Crystal	Case	Functional	Remark	Gibbs energy change from the separated reactants to the fifth transition state (Si–O bond rupture) at 25 °C [kJ mol⁻¹]
aqueous Si(OSiH3)F2-OSiH3 + OH⁻ reaction (Si–O cleavage, SiO2 cluster model)	6 additional explicit water molecules, 1 M etchant, associative mechanism	PBE0-D3(BJ)/SMD//B3LYP-D4	this method missed its lab check; in ωB97M-V/SMD it lies below a neighboring minimum, so is no barrier from that side	17.1